CoNi2Cu2 in P-3m1, No. 164, Mn_Co center, 1 in 7 by PET-OMat-S (machine-learned potential) => energy of substitution -0.13 eV